- hexagonal NbW<sub>2</sub>S<sub>6</sub> in P-6m2: HSE06+D3(BJ) density of states within about 0.2 eV of the Fermi level 0.242 states/eV per atom
- tetragonal ZnRh<sub>2</sub>Nb in I4/mmm: LDA density of states within about 0.2 eV of the Fermi level 0.378 states/eV per atom, mean Fermi velocity 5.561 10⁵ m/s
- tetragonal SnGa<sub>3</sub>Zn<sub>4</sub>Sr<sub>2</sub> in P-4m2, at 6 GPa: MN15-L density of states within about 0.2 eV of the Fermi level 0.317 states/eV per atom
- monoclinic Cu<sub>3</sub>AsS<sub>3</sub>Se in Cm: PBEsol density of states within about 0.2 eV of the Fermi level 0.225 states/eV per atom